{"compound": "BiSbSe2Te", "system": "sheet, +2% biaxial strain in its plane", "method": "DFT (LDA)", "ionization energy [eV]": 5.79}
{"compound": "monoclinic TlAg3Se2", "space_group": "C2/m", "method": "PET-OMAD-S (machine-learned potential)", "volume [Å³ per atom]": 22.5}
{"compound": "L12 Pd3Sn", "space_group": "Pm-3m", "system": "uniaxial [111] strain of +0.5%", "method": "DFT-PBE", "remark": "without LO-TO splitting", "highest zone-center phonon [cm⁻¹]": 186}
{"compound": "PrN", "space_group": "Fm-3m", "system": "+0.5% biaxial strain in the (001) plane", "method": "DFT-r2SCAN", "magnetic moment [μB per atom]": 0.98}
{"compound": "tetragonal TaSiC2", "space_group": "P-4m2", "method": "rVV10", "density of states at the Fermi level [states/eV per atom]": 0.514, "mean Fermi velocity [10⁵ m/s]": 4.022}
{"compound": "gamma titanium aluminide", "method": "DFT-PBEsol", "density of states within about 0.2 eV of the Fermi level [states/eV per atom]": 0.914, "mean Fermi velocity [10⁵ m/s]": 3.686}
{"compound": "orthorhombic SnTeO4", "space_group": "Cmmm", "method": "DFT-PBE", "formation energy [eV per atom]": -1.20}
{"compound": "hexagonal CoCu", "space_group": "P-6m2", "method": "WC", "magnetic moment [μB per atom]": 0.78}
{"compound": "hexagonal EuAgBi", "space_group": "P63/mmc", "system": "(0001)-plane biaxial strain: +2%", "method": "rSCAN", "largest spin moment on one atom [μB]": 6.556}
{"compound": "orthorhombic LuYGa2O6", "space_group": "Imm2", "system": "at the lattice parameters of LuYAl2O6", "method": "B3LYP+D3(BJ)-ATM", "calculated smallest direct gap [eV]": 6.570}
{"compound": "hexagonal TiZrN2", "space_group": "P-6m2", "method": "DFT (LDA)", "remark": "doubtful", "mean Fermi velocity [10⁵ m/s]": 4.338}
{"compound": "monoclinic FeCo2", "space_group": "C2/m", "system": "uniaxial [001] strain of +0.75%", "method": "MEAM (force field)", "energy relative to the unstrained cell [meV/atom]": 0.653, "uniaxial stress, positive in tension [GPa]": 2.426}